Computed values

Within PBEsol+D3(BJ), InGaSe2 (P3m1) (+3% uniaxial strain along [11-20]) (remark: doubtful: the gap is so narrow that the bands may be crossed or inverted) is found to have a calculated energy band gap of 0.12 eV.
Within GGA-PBEsol, Mg3SeTe2 (No. 156) (-0.5% biaxial strain in the (0001) plane) (remark: without LO-TO splitting) is found to have a highest-frequency Γ mode without LO–TO splitting of 303 1/cm.
Within GGA-PBEsol, Ga3AlP4 (No. 156) (+2% uniaxial strain along [0001]) is found to have a lowest q = 0 optical phonon frequency ν_opt (minus sign if imaginary) of 63.43 1/cm, a one-third of the trace of the high-frequency dielectric tensor of 10.00 and a zero-frequency electronic refractive index (directional average) of 3.163.
Within PET-OMat-S (machine-learned potential), Ta3NbV2N6 (No. 150) is found to have a mean atomic volume of 10.9 Å³ per atom.
Mg5S4Te (No. 119) was studied in GGA-PBEsol, where its mean atomic volume equals 24.4 Å³ per atom.
Within SevenNet-l3i5 (machine-learned potential), Mg2ZrGeO6 (No. 146) is found to have an E_f of -2.55 eV/atom.
Al4PAs2Sb (Pmm2) was studied in GW (G0W0@PBE), where its calculated lowest direct bandgap equals 1.420 eV.
Within GGA-PBEsol, In2BiBr (No. 44) (+0.75% biaxial strain in the (001) plane) is found to have an a of 4.060 Å, a lattice constant b of 4.510 Å, a length of lattice vector c of 13.24 Å, a ρ of 7.102 g cm⁻³, a nearest-neighbor distance averaged over all atoms of 2.954 Å and a minimum first-shell distance around Br of 3.034 Å.
Within MACE-MPA-0 (machine-learned potential), Sr2NbPbO6 (No. 123) is found to have a lowest q = 0 optical phonon frequency ν_opt (minus sign if imaginary) of -208.6 1/cm.
MgIr2Al (No. 225) was studied in GGA-PBE, where its mean atomic volume equals 14.2 Å³ per atom.
In2BAlSbAs3 (No. 8) was studied in GGA-PBEsol, where its E_f equals 0.09 eV/atom.
Within PET-OMat-S (machine-learned potential), Ag5NiSn2 (No. 6) (+1.2% biaxial strain in the (100) plane) is found to have a strain energy of 1.524 meV atom⁻¹ and a ⟨σ_∥⟩ (tension positive) of 1.110 GPa.
GeSi5N8 (I-4) (+1% biaxial strain in the (110) plane) was studied in GFN1-xTB (tight binding) (remark: doubtful), where its directionally averaged hole effective mass (harmonic mean) equals 2.195 mₑ.
Li9P2N (No. 166) (+3% biaxial strain in the (10-10) plane) was studied in GGA-PBEsol, where its length of lattice vector c equals 13.69 Å, its ρ equals 1.117 g cm⁻³, its nearest-neighbor distance averaged over all atoms equals 2.210 Å, its minimum first-shell distance around Li equals 1.941 Å, its maximum first-shell Li–neighbour separation r_max equals 2.699 Å and its out-of-plane strain ε_⊥ for the (10-10) orientation equals -0.709 %.
NaLiSb2Se4 (No. 25) was studied in r²SCAN (remark: doubtful), where its average electron effective mass equals 0.06 mₑ.
Within LDA, PtOTe (P3m1) is found to have a mean atomic volume of 15.6 Å³ per atom.
TiCoSi (P-62m) (+1% uniaxial strain along [1-100]) was studied in GGA-PBEsol, where its DOS near E_F (about ±0.2 eV) equals 0.755 states/eV per atom, its strain energy equals 0.973 meV atom⁻¹ and its uniaxial normal stress (compression negative) equals 2.462 GPa.
Within r²SCAN, cinnabar-type mercury telluride (+1% biaxial strain in the (0001) plane, other dimensions held) is found to have a lowest q = 0 optical phonon frequency ν_opt (minus sign if imaginary) of 21.27 1/cm.
Within GGA-PBE, AuInSn (P3m1) is found to have a DOS near E_F (about ±0.2 eV) of 0.431 states/eV per atom and an average v_F of 10.80 10⁵ m/s.
Sc3Ga2Al3N8 (No. 156) was studied in GGA-PBE, where its mean atomic volume equals 12.4 Å³ per atom.
A 2D sheet of germanium selenide was studied in GGA-PBEsol, where its lowest q = 0 optical phonon frequency ν_opt (minus sign if imaginary) equals 191.1 1/cm.
Within GGA-PBEsol, Sr3HfTiO7 (No. 107) (-0.75% uniaxial strain along [001]) is found to have a strain energy of 0.643 meV atom⁻¹ and a uniaxial normal stress (compression negative) of -1.847 GPa.
Within GGA-PBEsol, Mn3FeF8 (No. 10) is found to have a max. atomic spin moment m_s of 4.106 μB.
Ti4Si3Ge (P2/m) was studied in GGA-PBE, where its DOS near E_F (about ±0.2 eV) equals 0.535 states/eV per atom.
Within CHGNet 0.3.0 (machine-learned potential), Al2AsSb (R3m) (-2% biaxial strain in the (11-20) plane) (remark: without LO-TO splitting) is found to have a highest-frequency Γ mode without LO–TO splitting of 272 1/cm.
Within HSEsol, zinc-blende indium nitride (-2% biaxial strain in the (001) plane) is found to have a calculated energy band gap of 0.47 eV. Measurements on unstrained InN (zincblende, F-43m) find a band gap of 0.61 eV (direct).
Within GGA-PBEsol, PtPdSi2 (No. 31) (+2.4% uniaxial strain along [100]) is found to have a DOS near E_F (about ±0.2 eV) of 0.225 states/eV per atom, a strain energy of 3.016 meV atom⁻¹ and a uniaxial normal stress (compression negative) of 2.769 GPa.
Within PBEsol0, SiGe (No. 156) (+0.8% biaxial strain in the (0001) plane) is found to have a calculated lowest direct bandgap of 1.551 eV.
Within GGA-PBEsol, Sn3Ge5 (No. 6) is found to have a mean atomic volume of 27.1 Å³ per atom.
Within PET-MAD-S 1.6 (machine-learned potential), SrCaTi2O6 (No. 123) is found to have a mean atomic volume of 11.7 Å³ per atom.
Ga6NAs5 (P3m1) was studied in GFN1-xTB (tight binding), where its mean atomic volume equals 22.1 Å³ per atom.
Within GGA-PBEsol, Mo6RuNi (No. 200) (-4.5% uniaxial strain along [001], other dimensions held) is found to have a nearest-neighbor distance averaged over all atoms of 2.457 Å, a minimum first-shell distance around Mo of 2.325 Å and a maximum first-shell Mo–neighbour separation r_max of 2.974 Å.